PBEsol+DMFT run on TiS₂O₆ (P-3m1), fixed ZrS₂O₆ cell finished: largest lasting moment of a d shell in the paramagnet = 0.032 μB, largest instantaneous moment of a d shell = 1.181 μB
PBEsol+DMFT run on CuCo₃MoTa (R3m) finished: largest lasting moment of a d shell in the paramagnet = 0.520 μB, largest instantaneous moment of a d shell = 1.832 μB, mass enhancement of the quasiparticles = 1.638
PBEsol+DMFT run on Ni₂PtCo₂Cu₃ (Fmmm) finished: largest lasting moment of a d shell in the paramagnet = 1.541 μB, largest instantaneous moment of a d shell = 1.821 μB
PBEsol+DMFT run on MoTi₂Se₂Te₄ (P3m1), fixed Ta₂MoSe₂Te₄ cell finished: largest lasting moment of a d shell in the paramagnet = 0.109 μB, largest instantaneous moment of a d shell = 1.805 μB, mass enhancement of the quasiparticles = 1.139
PBEsol+DMFT run on Ti₃B₂O (C2/c) finished: largest lasting moment of a d shell in the paramagnet = 0.000 μB, largest instantaneous moment of a d shell = 1.514 μB, mass enhancement of the quasiparticles = 1.098
PBEsol+DMFT run on Zr2IrNi3 (R-3m) finished: largest lasting moment of a d shell in the paramagnet = 0.070 μB, largest instantaneous moment of a d shell = 1.052 μB, mass enhancement of the quasiparticles = 1.206
PBEsol+DMFT run on Ta2VWN4 (P3m1), -1.2% biaxial strain in the (0001) plane finished: largest lasting moment of a d shell in the paramagnet = 0.051 μB, largest instantaneous moment of a d shell = 1.683 μB, mass enhancement of the quasiparticles = 1.053
PBEsol+DMFT run on FeAlSn (I4mm) finished: largest lasting moment of a d shell in the paramagnet = 0.858 μB, largest instantaneous moment of a d shell = 1.825 μB, mass enhancement of the quasiparticles = 2.780